Calculated properties

Task: estimate the r2SCAN meta-GGA result for La2Au4Zn3Ga in P-4m2.
Answer: interband ε2 (0.5 eV) 102, interband ε2 (0.75 eV) 65, interband ε2 (1 eV) 49, interband ε2 (1.25 eV) 28, interband ε2 (1.5 eV) 24 and interband ε2 (2 eV) 14

Q: What does r2SCAN meta-GGA give for Ba$_2$Ag$_4$SnGe$_3$ in #115?
A: The interband ε2 (3 eV) is 10 and the interband ε2 (5 eV) is 6.8.